{"formula": "(11-20) trigonal Ga2AlP3 surface", "sg": "P3m1, no. 156", "case": "d_slab = 3.9 Å", "xc": "HSE06@PBE", "calculated smallest direct gap [eV]": 2.896}
{"formula": "BiSbS3", "sg": "Cm", "case": "sheet, 2 layers", "xc": "PBE+D3(BJ)", "calculated smallest direct gap [eV]": 0.891}
{"formula": "rhombohedral GaAlN2", "sg": "R3m, no. 160", "case": "point defect Sn_Ga, 1 out of 7", "xc": "PBE", "substitution energy [eV]": 3.22}
{"formula": "(11-20) rhombohedral K5Cl3Br2 surface", "sg": "R-3m, no. 166", "case": "d_slab = 9.0 Å", "xc": "AM05", "electron affinity [eV]": 0.73}
{"formula": "monoclinic InGaO3", "sg": "C2/m", "case": "(100) surface, 19.1 Å film", "xc": "MACE-MPA-0 (machine-learned potential)", "surface energy [J/m2]": 0.40}
{"formula": "(110) tetragonal LaIrP surface", "sg": "I41md, no. 109", "case": "d_slab = 4.4 Å", "xc": "PBEsol", "work function [eV]": 2.95}
{"formula": "orthorhombic sodium triselenide", "sg": "Cmc21, no. 36", "xc": "r2SCAN", "density [g/cm³]": 3.815, "mean distance to the nearest neighbour [Å]": 2.661, "lattice constant a [Å]": 7.391, "lattice constant b [Å]": 9.488, "lattice constant c [Å]": 7.023, "mean distance from Se to its nearest neighbour [Å]": 2.406}
{"formula": "RuCuAl4", "sg": "I422", "xc": "PET-OMat-S (machine-learned potential)", "remark": "doubtful: the cell is unstable against strain in DFT", "shear modulus (Hill average) [GPa]": 31.00, "Young's modulus (Hill average) [GPa]": 81.90, "elastic constant C11 [GPa]": 114.2, "elastic constant C12 [GPa]": 105.7, "elastic constant C13 [GPa]": 25.02, "elastic constant C33 [GPa]": 150.2}
{"formula": "tetragonal La6In2CO", "sg": "P4/mmm, no. 123", "xc": "PBE", "lattice constant a [Å]": 5.171, "lattice constant c [Å]": 10.35}
{"formula": "orthorhombic Ba2SrTi3O9", "sg": "Pmm2, no. 25", "case": "neutral point defect V_Ba, 30-atom simulation cell, with respect to the elemental phases", "xc": "MACE-MPA-0 (machine-learned potential)", "defect formation energy [eV]": 8.05}
{"formula": "monoclinic Al3As2Sb", "sg": "Cm, no. 8", "xc": "PBE", "lattice constant a [Å]": 7.217, "lattice constant b [Å]": 12.51, "lattice constant c [Å]": 4.172}
{"formula": "(110) tetragonal TiReFeCo surface", "sg": "P4mm, no. 99", "case": "d_slab = 4.2 Å", "xc": "LDA", "remark": "doubtful", "net moment [μB/atom]": 0.59}
{"formula": "monoclinic In2GaAlAs4", "sg": "Cm, no. 8", "xc": "HSE03", "calculated band gap [eV]": 0.78}
{"formula": "tetragonal TiWPd2Si4", "sg": "P4/mmm, no. 123", "xc": "PBEsol", "density of states within about 0.4 eV of the Fermi level [states/eV per atom]": 0.497}
{"formula": "tetragonal Li2CrF6", "sg": "P42/mnm, no. 136", "xc": "PBE+U", "net moment [μB/atom]": 0.22}
{"formula": "orthorhombic carbon", "sg": "Fmmm, no. 69", "case": "two-dimensional structure, 1 monolayer", "xc": "r²SCAN+rVV10", "cleavage energy [J/m2]": 0.37}